Computed values

ScMo2B6 in P6/mmm by HSE12 => stiffness matrix element C33 424.2 GPa, stiffness matrix element C44 214.9 GPa, ν (Hill average) 0.204, longitudinal sound speed in the polycrystalline material 9.572 km/s, transverse sound velocity v_t of the polycrystalline aggregate 5.839 km/s, θ_D^el 929.5 K
Pt5Li in P4/mmm, on the lattice of Pt5Cu by GGA-PBEsol => stiffness matrix element C33 110.8 GPa, stiffness matrix element C44 83.12 GPa, ν (Hill average) 0.300, longitudinal sound speed in the polycrystalline material 3.401 km/s, transverse sound velocity v_t of the polycrystalline aggregate 1.818 km/s, θ_D^el 248.3 K
Ba2TaO4 in I4/mmm by GGA-PBEsol => stiffness matrix element C33 210.5 GPa, stiffness matrix element C44 38.82 GPa, ν (Hill average) 0.309, longitudinal sound speed in the polycrystalline material 5.048 km/s, transverse sound velocity v_t of the polycrystalline aggregate 2.654 km/s, θ_D^el 353.1 K
Sr2Ti2O5 in P4/mmm by r²SCAN => stiffness matrix element C33 171.9 GPa, stiffness matrix element C44 73.07 GPa, ν (Hill average) 0.254, longitudinal sound speed in the polycrystalline material 7.190 km/s, transverse sound velocity v_t of the polycrystalline aggregate 4.130 km/s, θ_D^el 580.5 K
Y3AsO6 in R-3 by GGA-PBEsol => stiffness matrix element C33 192.5 GPa, stiffness matrix element C44 54.88 GPa, ν (Hill average) 0.326, longitudinal sound speed in the polycrystalline material 6.622 km/s, transverse sound velocity v_t of the polycrystalline aggregate 3.363 km/s, θ_D^el 464.5 K
TaSn3SSe7 in P3m1 by rVV10 => stiffness matrix element C33 38.11 GPa, stiffness matrix element C44 9.94 GPa, ν (Hill average) 0.274
ZrP2O6H2 in P-3m1 by r2SCAN+D3(BJ) => stiffness matrix element C33 24.04 GPa, stiffness matrix element C44 14.20 GPa, ν (Hill average) 0.241
HfRh4Ag2Si in P4/mmm by GGA-PBEsol (remark: doubtful) => stiffness matrix element C33 240.3 GPa
Y4PdNi2Zn in R-3m by GGA-PBEsol => stiffness matrix element C33 132.3 GPa, stiffness matrix element C44 32.51 GPa, ν (Hill average) 0.332, longitudinal sound speed in the polycrystalline material 4.436 km/s, transverse sound velocity v_t of the polycrystalline aggregate 2.226 km/s, θ_D^el 274.1 K
Ni2InCuSn4 in P-3m1, fixed Ni2PdCuSn4 cell by r²SCAN => stiffness matrix element C33 184.3 GPa, stiffness matrix element C44 62.68 GPa, ν (Hill average) 0.336, longitudinal sound speed in the polycrystalline material 4.747 km/s, transverse sound velocity v_t of the polycrystalline aggregate 2.360 km/s, θ_D^el 300.2 K
Ti2Co2Ag in P4/mbm, fixed Hf2Co2Ag cell by r²SCAN => stiffness matrix element C33 132.4 GPa, stiffness matrix element C44 42.16 GPa, ν (Hill average) 0.267, longitudinal sound speed in the polycrystalline material 4.349 km/s, transverse sound velocity v_t of the polycrystalline aggregate 2.451 km/s, θ_D^el 323.5 K
KHCl2 in R-3m, fixed KHBr2 cell by AM05 => stiffness matrix element C33 13.30 GPa, stiffness matrix element C44 1.83 GPa, ν (Hill average) 0.205, longitudinal sound speed in the polycrystalline material 2.289 km/s, transverse sound velocity v_t of the polycrystalline aggregate 1.395 km/s, θ_D^el 136.5 K
Pb5S4Se in I4/m by GGA-PBEsol => stiffness matrix element C33 147.3 GPa, stiffness matrix element C44 18.92 GPa, ν (Hill average) 0.269, longitudinal sound speed in the polycrystalline material 3.594 km/s, transverse sound velocity v_t of the polycrystalline aggregate 2.020 km/s, θ_D^el 225.2 K
Sc3Au2Cu in P-3m1 by GGA-PBEsol => stiffness matrix element C33 171.2 GPa, stiffness matrix element C44 36.21 GPa, ν (Hill average) 0.341, longitudinal sound speed in the polycrystalline material 4.251 km/s, transverse sound velocity v_t of the polycrystalline aggregate 2.086 km/s, θ_D^el 265.1 K
AgCu2AsSe4 in I-42m, fixed AgCu2SbSe4 cell by r²SCAN => stiffness matrix element C33 62.64 GPa, stiffness matrix element C44 28.10 GPa, ν (Hill average) 0.305, longitudinal sound speed in the polycrystalline material 3.742 km/s, transverse sound velocity v_t of the polycrystalline aggregate 1.983 km/s, θ_D^el 228.2 K
SrPt2O6 in P-31m by r²SCAN => stiffness matrix element C33 95.97 GPa, stiffness matrix element C44 36.88 GPa, ν (Hill average) 0.337, longitudinal sound speed in the polycrystalline material 4.467 km/s, transverse sound velocity v_t of the polycrystalline aggregate 2.213 km/s, θ_D^el 305.6 K